Computed values

## orthorhombic potassium orthovanadate (Pnma)
r2SCAN+U results
shear modulus: 16 GPa
Young's modulus: 43 GPa

## triclinic SmYbHf2Si8C3N11 (P1)
r2SCAN results
shear modulus: 131 GPa
Young's modulus: 322 GPa